First-principles data

r2SCAN gives TiTaB2 in #109 a net magnetization of 0.00 μ_B/atom.

PBEsol predicts that hexagonal tungsten carbide has a net magnetization of 0.00 μ_B/atom.

r2SCAN gives Nd2PdPtO5 in P2/m (remark: 4f moments left out) a net magnetization of 0.00 μ_B/atom.

r²SCAN+rVV10 predicts that K3BaHf2W2O12 in P-4m2 has a net magnetization of 0.00 μ_B/atom.